{"compound": "NpFe2Si2", "space_group": "I4/mmm", "system": "(100) surface, 7.8 Å film", "method": "PBEsol", "remark": "doubtful", "γ_surf [J/m2]": 2.36}
{"compound": "LaTl5Te4(110) surface", "space_group": "C2/m", "system": "slab thickness = 8.9 Å", "method": "HSE06", "γ_surf [J/m2]": 0.26}
{"compound": "In3GaPAs3(010) surface", "space_group": "Cm", "system": "slab thickness = 6.3 Å", "method": "PET-OMat-S (machine-learned potential)", "γ_surf [J/m2]": 0.51}
{"compound": "Ir2PdNi(11-20) surface", "space_group": "R-3m", "system": "slab thickness = 4.0 Å", "method": "MACE-MPA-0 (machine-learned potential)", "γ_surf [J/m2]": 2.24}
{"compound": "SrPdSb(11-20) surface", "space_group": "P63/mmc", "system": "slab thickness = 6.7 Å", "method": "r2SCAN", "γ_surf [J/m2]": 0.97}
{"compound": "Sc4SbBi3(110) surface", "space_group": "P2/c", "system": "slab thickness = 10.6 Å", "method": "PET-MAD-S 1.6 (machine-learned potential)", "γ_surf [J/m2]": 0.78}
{"compound": "Nb8Ni(110) surface", "space_group": "I4/mmm", "system": "slab thickness = 6.8 Å", "method": "PBEsol", "γ_surf [J/m2]": 2.57}
{"compound": "SnZrBr6(11-20) surface", "space_group": "R-3", "system": "slab thickness = 6.8 Å", "method": "r2SCAN", "γ_surf [J/m2]": 0.14}